Calculated properties

When Zr4Cu3PdAl4 (space group P2/m) is calculated with EAM (force field), the transverse speed of sound in a polycrystal is 2.324 km/s and the elastic Debye temperature is 303.7 K.
When cubic Be<sub>3</sub>CdTe<sub>4</sub> (space group P-43m, no. 215) (same cell size and shape as Be<sub>3</sub>ZnTe<sub>4</sub>) is calculated with GFN1-xTB (tight binding), the lowest optical phonon at the zone centre (negative if imaginary) is 70.36 cm⁻¹.
When trigonal LiMgTeI (space group P3m1, no. 156) is calculated with PBEsol, the volume is 29.8 Å³ per atom.
We ran r2SCAN on orthorhombic IrAg<sub>5</sub> (space group Cmmm, no. 65) and found that its formation energy is 0.26 eV per atom.
We ran r2SCAN-L on cubic CdIrNiPb (space group F-43m, no. 216) and found that its density of states within about 0.2 eV of the Fermi level is 0.832 states/eV per atom and its mean Fermi velocity is 3.862 10⁵ m/s.
When trigonal In<sub>3</sub>AsSb<sub>2</sub> (space group P3m1, no. 156) is calculated with r2SCAN, the elastic constant C33 is 90.54 GPa, the elastic constant C44 is 21.10 GPa, the Poisson's ratio (Hill average) is 0.285, the Vickers hardness (empirical estimate) is 3.596 GPa, the longitudinal speed of sound in a polycrystal is 3.772 km/s and the transverse speed of sound in a polycrystal is 2.069 km/s.
We ran r2SCAN on Ag2ZnGeTe4 (space group I-4) (remark: without LO-TO splitting) and found that its highest zone-center phonon is 214 cm⁻¹.
We ran r2SCAN on Ta2O5 (space group Pmmn) (+3% uniaxial strain along [010]) and found that its energy relative to the unstrained cell is 9.316 meV/atom and its uniaxial stress, positive in tension is 7.145 GPa.